r²SCAN on HSE06 geometries predicts that interstitial Nb in diamond cubic Si [Fd-3m] (charge 0, spin 1/2, about C3v symmetry, nucleus: Nb with 10 Si at 2.45 to 2.81 Å, part of the defect and with the most spin) (remark: transition-metal guests' couplings missed their lab check; sensitive to the k-mesh; much of the isotropic part may be the PAW potential's error; the PAW potential put a test molecule's isotropic part far off; the orbital term is left out, and may be large; in a test radical the isotropic part was over 25% off the all-electron value) has an isotropic HFCC of niobium-93 of -66.6 MHz.
DD-PBE0 on HSE06 geometries gives Nb on Si's site in α-quartz SiO2 [P3221] (charge 0, spin 1/2, about C2 symmetry, nucleus: Nb with 4 O at 1.89 to 1.90 Å, part of the defect and with the most spin) (remark: transition-metal guests' couplings missed their lab check; much of the isotropic part may be the PAW potential's error; the PAW potential put a test molecule's isotropic part far off; the orbital term is left out, and may be large) an isotropic HFCC of niobium-93 of 169 MHz.